Calculations on kyanite (Al2SiO5) (-1.5% strain applied along the [010] axis) with PBEsol yield a me* of 0.41 mₑ.